DFT results

crystal & space group & case & method & conduction band minimum below the vacuum level [eV] \\
\hline
Cd2 Rb2 S1 Se2 & C2/m & (110) slab, 8.1 Å film & PBEsol & 2.4 \\